DFT results

Formula; Case; Theory; Remark; ²⁹Si isotropic hyperfine coupling constant [MHz]; ²⁹Si anisotropic HFCC A_aniso (A∥ = A_iso + 2A_aniso) [MHz]
elemental silicon; Ga_Si–Al_Si, charge -1, spin 1/2, about C3v symmetry, nucleus: Si with 4 Si at 2.35 to 2.36 Å, 3.71 Å from the atom with the most spin, mean of 3 alike; PBEsol on HSE06 geometries; the isotropic part lacks core polarization; -17.9; -3.97